Simulation summary

At the transition-state theory on rev-vdW-DF2//r2SCAN+rVV10 level, the reaction [C2H5S]* + HfCl4 → Cl* + [C2H5S]HfCl3* at a full inhibitor layer of ethanethiol (bound by EtSH → C2H5S* + ½ H2; 6.1 per nm²), less one molecule per cell, on clean tungsten (110) surface (surface cell area 1.48 nm², p = 10 Pa) (remark: not checked against measurements; from a constrained structure, not a true saddle; the top may be a constrained point on the way into the layer; with estimated vibrations) shows a base-10 logarithm of the unimolecular rate constant from the adsorbed state in s⁻¹ at 250 °C of 6.7.
At the transition-state theory on optB88-vdW//r2SCAN+rVV10 level, the reaction Si-H* + Ru(tmm)(CO)3 → Si-Ru(CO)3(tmm·H)* (Ru(tmm)(CO)3 = tricarbonyl(trimethylenemethane)ruthenium) at a full inhibitor layer of butanethiol (bound by BuSH + NH2* → C4H9S* + NH3; 3.4 per nm²) on NH2/H-terminated Si(100)-(2×1) (one of each per dimer, all NH2 on the same side of the dimer row) (surface cell area 1.18 nm², p = 10 Pa) (remark: not checked against measurements; an unconfirmed saddle; with estimated vibrations) shows an Arrhenius activation energy of the surface reaction starting from the adsorbed state at 250 °C of 1.56 eV, a base-10 logarithm of the unimolecular rate constant from the adsorbed state in s⁻¹ at 250 °C of -2.7, a log10 of the reverse rate constant in s⁻¹ at 250 °C of 4.9 and a log10 of the site-normalized forward reaction rate in s⁻¹ at 250 °C, treating the reaction as irreversible of -11.3.
According to transition-state theory on r2SCAN+rVV10, the reaction C2H6ClOSi* + H* → C2H7ClOSi at a full inhibitor layer of dichlorodimethylsilane (bound by SiMe2Cl2 + H* → SiC2H6Cl* + HCl; 3.3 per nm²) on amorphous HfO2 with 6.7 OH per nm² (1.19 nm² cell) (remark: this method missed its lab check on layers' densities and losses; one patch of a glass that a learned potential made) has an E_A (Arrhenius) for volatile product desorption at 250 °C of 0.84 eV, a log10 of the prefactor of desorption of the gaseous product in s⁻¹ at 250 °C of 18.3 and a common logarithm of k_des in s⁻¹ for the volatile product at 250 °C of 10.3.
At the transition-state theory on rev-vdW-DF2//r2SCAN+rVV10 level, pentakis(dimethylamido)tantalum adsorbed on disordered RuO2 on Ru(0001) with an OH density of 3.8 nm⁻² (ruthenium native-oxide model) (surface cell area 1.57 nm², p = 10 Pa) (remark: not checked against measurements; its electronic state is in doubt; one patch of a glass that a learned potential made) shows a log10(equilibrium coverage) of the molecularly adsorbed species at 250 °C, as a fraction of sites and with reactions neglected of -0.1.